Q: What does HSE12 give for HfCoNiSi2 [I-4m2]?
A: The net magnetic moment μ is 0.34 μ_B/atom.

Q: What does HSE give for CoNi2Cu [P4/mmm]?
A: The net magnetic moment μ is 0.87 μ_B/atom.